Computed values

Sc5Si3(0001) contact to InSe(0001) (P63/mmc) | r2SCAN+rVV10 with HSE06 band edges (remark: this method failed a lab check: a barrier's change between two metals on one substrate) | Schottky barrier height for electrons: 0.61 eV | Schottky barrier height for holes: 0.51 eV
TiC(100) contact to ZnGa2O4(100) | r2SCAN+rVV10 with HSE06 band edges (remark: this method failed a lab check: a barrier's change between two metals on one substrate) | Schottky barrier height for electrons: 0.02 eV | Schottky barrier height for holes: 4.40 eV
amorphous Zr0.6Si0.4O2 on 4H-SiC | r2SCAN with hybrid band edges (remark: a learned potential made the glass; this method failed a lab check: barrier for electrons) | electron tunneling barrier: 1.021 eV
Zr3Ir contact on AlGaAs2(001) | r2SCAN with HSE06 band edges (remark: this method failed its lab check) | Schottky barrier height for electrons: 0.68 eV | Schottky barrier height for holes: 1.06 eV
Ir(110) contact to Sc2O3(110) | r2SCAN+rVV10 with HSE06 band edges (remark: this method failed a lab check: a barrier's change between two metals on one substrate) | Schottky barrier height for electrons: 2.52 eV | Schottky barrier height for holes: 3.16 eV
HfNi2Si2 contact on In2AsP(001) | r2SCAN with HSE06 band edges (remark: this method failed its lab check) | Schottky barrier height for electrons: 0.12 eV | Schottky barrier height for holes: 0.63 eV
WSi2(110)/Si(001) interface with interstitial Cl, 1.12×10¹⁴ per cm² | hybrid DFT (HSE06) (remark: another sort of site lies lower; an idealized interface; the same calculation in r2SCAN failed its lab check) | electron Schottky barrier height: 0.86 eV | p-type SBH: 0.29 eV
Pd in place of Co at the interface of CoSi2(001) on Si0.5Ge0.5(001), 1.62×10¹⁴ per cm² | DFT (r2SCAN) (remark: an idealized interface; this method failed its lab check) | electron Schottky barrier height: 0.27 eV | p-type SBH: 0.33 eV